Calculated properties

r2SCAN+rVV10 predicts that W substituting for In (W_In) in tetragonal AgInSe2 (substitution level 1/8) (remark: doubtful: it includes the strain energy of another functional's geometry) has a substitutional energy of 3.33 eV.
DFT-LDA gives Bi substituting for Te (4-fold site) in Tl2SnTe5 (Fmmm) (1 in 20) (remark: doubtful: it includes the strain energy of another functional's geometry) a substitutional energy of 0.04 eV.
HSE06 hybrid DFT gives Br substituting for Se in Zn4S3Se (P63mc) (1 in 6) (remark: doubtful: it includes the strain energy of another functional's geometry) a substitutional energy of 2.12 eV.
r2SCAN+D3(BJ)+SOC gives S substituting for As (S_As) (site 2 of 3) in CuSn2As3 (No. 9) (substitution level 1/18) (remark: doubtful: it includes the strain energy of another functional's geometry) a substitutional energy of 0.15 eV.